{"compound": "intermetallic Sr3Ag2Sn4", "space_group": "C2/m", "method": "DFT-r2SCAN", "N_4d(E_F) of Sr in states/(eV·Sr atom)": 0.35, "N_4d(E_F) of Ag in states/(eV·Ag atom)": 0.073, "N_5s(E_F) of Sn in states/(eV·Sn atom)": 0.025, "N_5p(E_F) of Sn in states/(eV·Sn atom)": 0.49}
{"compound": "thallium silver ruthenium bromide TlAg2RuBr8", "space_group": "P2/m", "method": "r²SCAN+rVV10", "N_6s(E_F) of Tl in states/(eV·Tl atom)": 0.007, "N_6p(E_F) of Tl in states/(eV·Tl atom)": 0.003, "N_4d(E_F) of Ag in states/(eV·Ag atom)": 0.20, "N_4d(E_F) of Ru in states/(eV·Ru atom)": 1.41, "N_4p(E_F) of Br in states/(eV·Br atom)": 0.17}
{"compound": "BaLaPt2Sb2", "space_group": "P-3m1", "method": "r²SCAN+rVV10", "N_5d(E_F) of Ba in states/(eV·Ba atom)": 0.11, "N_5d(E_F) of La in states/(eV·La atom)": 0.24, "N_4f(E_F) of La in states/(eV·La atom)": 0.048, "N_5d(E_F) of Pt in states/(eV·Pt atom)": 0.20, "N_5s(E_F) of Sb in states/(eV·Sb atom)": 0.014, "N_5p(E_F) of Sb in states/(eV·Sb atom)": 0.30}
{"compound": "Sc4Ni3Si", "space_group": "Pmm2", "method": "DFT-r2SCAN", "N_3d(E_F) of Sc in states/(eV·Sc atom)": 0.99, "N_3d(E_F) of Ni in states/(eV·Ni atom)": 0.36, "N_3p(E_F) of Si in states/(eV·Si atom)": 0.47}
{"compound": "calcium rhodium germanide CaRh2Ge2", "space_group": "P4/nmm", "method": "DFT-r2SCAN", "N_3d(E_F) of Ca in states/(eV·Ca atom)": 0.32, "N_4d(E_F) of Rh in states/(eV·Rh atom)": 0.42, "N_4s(E_F) of Ge in states/(eV·Ge atom)": 0.040, "N_4p(E_F) of Ge in states/(eV·Ge atom)": 0.40}
{"compound": "intermetallic CaLaNi2In4", "space_group": "Amm2", "method": "DFT-r2SCAN", "N_3d(E_F) of Ca in states/(eV·Ca atom)": 0.32, "N_5d(E_F) of La in states/(eV·La atom)": 0.91, "N_4f(E_F) of La in states/(eV·La atom)": 0.067, "N_3d(E_F) of Ni in states/(eV·Ni atom)": 0.34, "N_5s(E_F) of In in states/(eV·In atom)": 0.056, "N_5p(E_F) of In in states/(eV·In atom)": 0.40}
{"compound": "C2GeSiTi4", "space_group": "P-6m2", "method": "DFT-r2SCAN", "N_3d(E_F) of Ti in states/(eV·Ti atom)": 0.61, "N_4s(E_F) of Ge in states/(eV·Ge atom)": 0.010, "N_4p(E_F) of Ge in states/(eV·Ge atom)": 0.18, "N_3p(E_F) of Si in states/(eV·Si atom)": 0.17, "N_2p(E_F) of C in states/(eV·C atom)": 0.036}
{"compound": "intermetallic Y2Ni2Al3", "space_group": "C2/m", "method": "DFT-r2SCAN", "N_4d(E_F) of Y in states/(eV·Y atom)": 0.93, "N_3d(E_F) of Ni in states/(eV·Ni atom)": 0.43, "N_3p(E_F) of Al in states/(eV·Al atom)": 0.38}